Calculated properties

Formula  Space group  System  Theory  E_vac − E_VBM [eV]
B5PAs3Sb  R3m  (11-20) surface, 3.4 Å film  r2SCAN meta-GGA  5.57